Formula & Space group & Method & Result & experiment \\
\hline
ordered In$_{0.5}$Al$_{0.5}$Sb & R3m, rhombohedral & DFT (PBE) & G$_{Hill}$ 23.59 GPa; modulus of elasticity (Hill average) 59.61 GPa; elastic stiffness constant C$_{11}$ 77.29 GPa; elastic stiffness constant C$_{12}$ 26.55 GPa; elastic stiffness constant C$_{13}$ 21.94 GPa & - \\
ordered Ga$_{0.5}$Al$_{0.5}$N & P3m1, trigonal & SevenNet-0 (machine-learned potential) & G$_{Hill}$ 98.59 GPa; modulus of elasticity (Hill average) 251.6 GPa; elastic stiffness constant C$_{11}$ 334.8 GPa; elastic stiffness constant C$_{12}$ 143.1 GPa; elastic stiffness constant C$_{13}$ 100.1 GPa; elastic stiffness constant C$_{33}$ 330.6 GPa & - \\
rock-salt TiN & Fm-3m & MACE-MPA-0 (machine-learned potential) & G$_{Hill}$ 163.9 GPa; modulus of elasticity (Hill average) 401.4 GPa; elastic stiffness constant C$_{11}$ 542.8 GPa; elastic stiffness constant C$_{12}$ 92.23 GPa; elastic stiffness constant C$_{44}$ 132.3 GPa; Hill-averaged Poisson ratio 0.224 & shear modulus 173 GPa (Brillouin scattering), Young's modulus 450 GPa (298 K), C11 625 GPa (cubic), C12 165 GPa (cubic), C44 163 GPa (cubic), Poisson's ratio 0.23 (298 K) \\
fluorite-type CoSi2 & Fm-3m & GFN1-xTB (tight binding) & G$_{Hill}$ 42.27 GPa; modulus of elasticity (Hill average) 117.3 GPa; elastic stiffness constant C$_{11}$ 215.9 GPa; elastic stiffness constant C$_{12}$ 152.6 GPa; elastic stiffness constant C$_{44}$ 51.27 GPa & Young's modulus 160 GPa, C11 225 GPa (single crystal, 298 K, ultrasonic), C12 138 GPa (single crystal, 298 K, ultrasonic), C44 84 GPa (single crystal, 298 K, ultrasonic) \\